Computed values

Task: estimate the r2SCAN, for the best-conducting or the mean polarisation result for La4ZnTe3 (R-3m) (remark: above a zero of ε1 at 2.04 eV that is too damped to count).
Answer: first plasmon energy E_p (best-conducting or mean polarisation) 13.12 eV

Q: What does strained cells' stresses (r2SCAN) give for Ba3AlP3 (No. 64)?
A: The P-wave modulus M as provided to AMSET is 71 GPa.

Task: estimate the the Boltzmann equation for a metal (r2SCAN, scaled by Ziman's formula, with PBEsol's spin-orbit correction) result for Zr5AlPb3 (No. 193).
Answer: electrical resistivity due to phonon scattering at 77 K in the Ziman approximation, using r2SCAN with any correction for spin-orbit interaction 15.38 μΩ cm

Task: estimate the r²SCAN result for a CaPd4P2(211) slab (No. 136).
Answer: work function Φ 4.31 eV